1. Fd-3m Si(110) on F-43m SiGe(110): r2SCAN+rVV10 (remark: not checked against measurements) VBO (Si − SiGe) -0.42 eV, CBO (Si − SiGe) -0.36 eV; vs expt.: the interface of Si with Si0.5Ge0.5: valence band offset = 360 meV, or 0.36 eV (Si0.5Ge0.5's edge is the higher, film, strained, on unstrained Si (y = 0), error 60 meV, in situ x-ray photoemission), conduction band offset = 60 meV (in size, film, 298 K, superlattice layers thicker than critical thickness, approximate, I-V transport)
2. LaSF(001) [P4/nmm] on CaUO4(01-12) [R-3m]: r2SCAN+rVV10 with HSE06 band edges VBO (LaSF − CaUO4) 1.43 eV, CBO (LaSF − CaUO4) 0.19 eV